Simulation summary

Formula, Symmetry, Case, Functional, Remark, Result
BaYAu2, P4/mmm, -, LAK, -, atomic volume 28.7 Å³ per atom
V2CN, Amm2, using the Ta2CN cell parameters, DFT-HSE06, -, N(E) within ~0.4 eV of E_F 0.351 states/eV per atom
TiAuGa2, P4/mmm, -, PBEsol+DMFT, -, largest screened d-shell local moment in the paramagnetic phase 0.176 μB; maximum short-time (τ = 0) d-shell moment 1.656 μB; mass enhancement m*/m 1.158
K5H4F, R-3m, -, SevenNet-0 (machine-learned potential), -, incompressibility 21 GPa
Mo2RuCu, Fm-3m, -, DFT (LDA), -, atomic volume 13.8 Å³ per atom
BaSrSn2Te4, P2/m, -, DFT-PBEsol, doubtful, average high-frequency dielectric constant 11.74; mean long-wavelength refractive index 3.427
Sn4Ge7Si, P3m1, -3% biaxial (0001) strain at constant perpendicular cell length, DFT-r2SCAN, -, min. optical phonon freq. at Γ (imag. as negative) 25.45 1/cm
Pd2InGa, Fm-3m, -, DFT-PBEsol, -, incompressibility 143 GPa